DFT results

formula; symmetry; case; theory; mean ε_trans [%]
trigonal silver platinum boride (AgPtB); P-3m1; -3% [11-20] uniaxial strain; r2SCAN; 1.302
tetragonal sodium lanthanum titanium oxide (NaLaTi2O6); P4/mmm; -0.8% [110] uniaxial strain; r2SCAN; 0.213
tetragonal Hf-Ni-Pd compound Hf8NiPd; P4/mmm; +2% [110] uniaxial strain; r2SCAN; -0.745
hexagonal Zr5BSn3; P6_3/mcm; +0.5% [1-100] uniaxial strain; r2SCAN; -0.117
trigonal B6PBi3Sb2; P3m1; +0.8% [1-100] uniaxial strain; r2SCAN; -0.136
pre-perovskite TiPbO3; I4/m; -2.4% [001] uniaxial strain; r2SCAN; 1.159
tetragonal iridium aluminum oxide (IrAlO4); I4_1md; +2% [110] uniaxial strain; r2SCAN; -0.760
tetragonal niobium telluride (Nb5Te4); I4/m; +1% [001] uniaxial strain; r2SCAN; -0.263
rhombohedral Ir-Cu compound IrCu6; R-3m; -0.5% [0001] uniaxial strain; r2SCAN; 0.119
tetragonal iron nickel germanide (FeNi6Ge); P4/mmm; +0.8% [001] uniaxial strain; PBEsol; -0.288
tetragonal lanthanum chromium silicide (LaCr2Si2); I4/mmm; +1.6% [110] uniaxial strain; PBEsol; -0.364
hexagonal Yb-Pt compound YbPt5; P6/mmm; +1.6% [0001] uniaxial strain; r2SCAN; -0.466
calcite-type InBO3; R-3c; -1% uniaxial strain along [1-100]; r2SCAN; 0.366
trigonal ordered Ga0.5Al0.5Te0.375Se0.125S0.5; P3m1; -3% [11-20] uniaxial strain; HSE06+D3; 0.707
trigonal B2Al2NP3; P3m1; +1% [11-20] uniaxial strain; r2SCAN; -0.163
hexagonal palladium bismuth telluride (Pd2BiTe); P-6m2; -1.2% [1-100] uniaxial strain; r2SCAN; 0.484